{"compound": "hexagonal Al₂NiPtTi₂", "space_group": "#187", "method": "SevenNet-l3i5 (machine-learned potential)", "lowest optical phonon frequency at Γ (imaginary shown as negative) [cm⁻¹]": 62.05}
{"compound": "cubic BaKAs", "space_group": "#216", "method": "r²SCAN", "cell volume per atom [Å^3/atom]": 39.6}
{"compound": "Sc2TlO4F", "space_group": "C2/m", "method": "GGA-PBEsol", "shear sound speed (polycrystalline) [km/s]": 2.564, "elastic-constant Debye temperature TD [K]": 382.9}
{"compound": "tetragonal AgCu₂Ti", "space_group": "#99", "method": "DFT-LDA", "remark": "doubtful: it includes the strain energy of another functional's geometry", "heat of formation [eV atom⁻¹]": 0.03}
{"compound": "Zr2AuCu", "space_group": "Cmmm", "method": "HSE", "lowest optical phonon frequency at Γ (imaginary shown as negative) [cm⁻¹]": 69.82}
{"compound": "RbHg2InSe4", "space_group": "I222", "method": "RS-DDH", "computed band gap [eV]": 2.60}
{"compound": "orthorhombic Zn₂Cd₃Se₂Te₃", "space_group": "#44", "system": "-2% biaxial strain in the (010) plane", "method": "r²SCAN", "remark": "without LO-TO splitting", "highest phonon wavenumber at q = 0 (without LO–TO splitting) [cm⁻¹]": 199}
{"compound": "orthorhombic Zn₂GeO₄", "space_group": "#74", "system": "on the lattice of Zn2ZrO4", "method": "r²SCAN", "lowest optical phonon frequency at Γ (imaginary shown as negative) [cm⁻¹]": -34.69}
{"compound": "orthorhombic Nb₂Hf₂C₃N", "space_group": "#47", "method": "HSE", "density of states within about 0.2 eV of the Fermi energy [states/eV per atom]": 0.180}
{"compound": "monoclinic Cu₂ThSr₂S₅", "space_group": "#12", "method": "MACE-MPA-0 (machine-learned potential)", "cell volume per atom [Å^3/atom]": 22.8}
{"compound": "orthorhombic InPrSe₂", "space_group": "#38", "method": "HSE", "remark": "doubtful", "computed band gap [eV]": 0.31}
{"compound": "rhombohedral HfLu₂MgO₆", "space_group": "#146", "method": "DFT-LDA", "average high-frequency dielectric constant": 4.201, "zero-frequency electronic refractive index (directional average)": 2.050, "birefringence n∥ − n⊥ relative to the optic axis": -0.058}
{"compound": "TaNb2C3", "space_group": "P-62c", "method": "PET-OMAD-S (machine-learned potential)", "bulk modulus K [GPa]": 268}
{"compound": "monoclinic Mg₃BeSeTeS₂", "space_group": "#8", "method": "r²SCAN", "average high-frequency dielectric constant": 4.577, "zero-frequency electronic refractive index (directional average)": 2.139}
{"compound": "Mo5Sn", "space_group": "Cmmm", "system": "on the lattice of Ta5Sn", "method": "HSE", "computed band gap [eV]": 0.00}
{"compound": "rhombohedral In₂Mg₂O₅", "space_group": "#160", "system": "+3% uniaxial strain along [0001], other dimensions held", "method": "r²SCAN", "lowest optical phonon frequency at Γ (imaginary shown as negative) [cm⁻¹]": 65.01, "average high-frequency dielectric constant": 3.688, "zero-frequency electronic refractive index (directional average)": 1.920, "birefringence n∥ − n⊥ relative to the optic axis": -0.053}